Simulation summary

## a single N adatom on Al(100)
RPBE results
remark: not checked against measurements
Ead, free-atom reference (negative for exothermic adsorption): -5.806 eV

## amorphous multicomponent oxide with In, Ga and Zn cations in a mole ratio of 3:1:2, Zn atom (bonded to 4 O; 3.39 Å from the defect) at an O vacancy (charge +2; the missing O was bonded to 1 In, 2 Ga and 1 Zn; nearest metals Zn at 2.2 Å, Ga at 2.3 Å, Ga at 2.4 Å, In at 2.5 Å and Zn at 3.4 Å)
LAK on r2SCAN geometries results
remark: such values missed their lab check; a learned potential made the glass
C_Q(⁶⁷Zn): 30.1 MHz

## c-elemental silicon, nearest-neighbor Ag_Si–H_i pair, charge 0, spin 1, about C3v symmetry, nucleus: Si with 4 Si at 2.33 to 2.36 Å, 2.33 Å from the atom with the most spin, mean of 6 alike
DD-PBE0 on HSE06 geometries results
remark: not fully relaxed; the isotropic part lacks core polarization
isotropic hyperfine interaction with the ²⁹Si nucleus: -1.29 MHz
anisotropic ²⁹Si hyperfine constant b (A∥ = a + 2b): -1.56 MHz

## Cl diffusion into the Si-terminated IrSi(011) surface, b < a < c setting, 1.3 Cl/nm², from the most stable surface site to the most stable site within 2.15 Å of the surface
RPBE on rescaled rev-vdW-DF2 geometries results
remark: not checked against measurements; a whole plane shifted sideways, so it may depend on the slab's size; the saddle leads to a state with a displaced host atom
Ea (overall, without ZPE): 7.11 eV

## reaction TiCpCl3* + H* → TiCpCl2* + HCl* on Si/Ti-terminated Ti5Si3(0001)
harmonic transition-state theory on rev-vdW-DF2 results
remark: this method missed its lab check on barriers; the program warned about an electronic state; an adsorbate's ring lies on the surface, and has nearly left its metal; the path's real top is probably higher; only an estimate, as no saddle converged
log10 of the reverse rate coefficient in s⁻¹ per surface site at 300 °C, for unit coverages of the reacting species: 6.5

## hydroxylated α-Al2O3(0001) surface with 15.3 nm⁻² of bridging OH, reaction O-H* + (O)2TaCl3* → (O)3TaCl2* + HCl (later ligand exchange; following O-H* + TaCl5 → O-TaCl4* + HCl and then O-H* + O-TaCl4* → (O)2TaCl3* + HCl; the grafted Ta is bonded to two O and one OH of the surface), lateral cell size 1.37 nm²
HSE06-D3(BJ)//r2SCAN+rVV10 results
remark: not checked against measurements
ΔE_rxn (to separated products): 1.46 eV
energy change to the adsorbed products, before desorption: 0.92 eV
energy required to desorb the gaseous product: 0.54 eV

## InP:Sc (F-43m, N_Sc = 6.1×10²⁰ cm⁻³, 3.12% of In sites), neutral dopant repeated periodically, cell clamped at the dopant-free r2SCAN+rVV10 lattice, SO coupling ignored
TASK on r2SCAN geometries results
remark: not checked against measurements
electron–dopant coupling strength (RMS matrix element × cell volume, Δk = 0.93 Å⁻¹, 0.90 eV from the CB edge): 89 eV Å³

## adsorbed Si2Cl6 on Si-terminated Mo3Si(110) carrying 14.8 pre-adsorbed F per nm², lateral cell area: 1.35 nm²
RPBE//rev-vdW-DF2 results
remark: the same calculation in rev-vdW-DF2 missed its lab check on clean surfaces; the surface itself rearranges; the layer rearranges into a lower form than its reference; may include a further rebuilding of the surface; it binds differently on the clean surface
shift in adsorption energy vs. the clean surface (positive if weaker): -0.70 eV

## polar orthorhombic (Pca21) Hf0.5Zr0.5O2 with Ba on 3.12% of the cation sites and compensating vacancies on 1.56% of the O sites, epitaxial constraint: polar phase (111), biaxial strain -1%, orientation of lowest energy for this phase, 1 SQS, Zr16Hf15BaO63
r2SCAN+rVV10 results
average Bader charge of Ba: 1.52 e
average Bader charge of Hf: 2.72 e
average Bader charge of Zr: 2.68 e
average Bader charge of O: -1.35 e

## gold (Fm-3m), P_Au at the (111) intrinsic stacking fault
RPBE on rescaled r2SCAN geometries (VASP) results
remark: not checked against measurements; a lower structure may be missing
segregation energy at the site closest to the fault plane (negative = bound): -0.055 eV

## gaseous SnH(NH2)3, name: triamidohydridotin
G0W0@ωB97X-D3(BJ)//ωB97X-D3(BJ) results
remark: not checked against measurements
BE of occupied level 8 (levels counted from the highest, degeneracies grouped): 16.9 eV
BE of occupied level 9 (levels counted from the highest, degeneracies grouped): 26.1 eV

## an adlayer of NO on Ir(100), 1.19 nm² cell
optB88-vdW//rev-vdW-DF2 results
mean adsorption energy per adsorbate at 0.8 per nm² (negative values mean binding): -2.54 eV
mean adsorption energy per adsorbate at 3.4 per nm² (negative values mean binding): -2.56 eV
mean adsorption energy per adsorbate at 5.0 per nm² (negative values mean binding): -2.53 eV
mean adsorption energy per adsorbate at 6.7 per nm² (negative values mean binding): -2.51 eV
mean adsorption energy per adsorbate at 8.4 per nm² (negative values mean binding): -2.47 eV
mean adsorption energy per adsorbate at 10.1 per nm² (negative values mean binding): -2.43 eV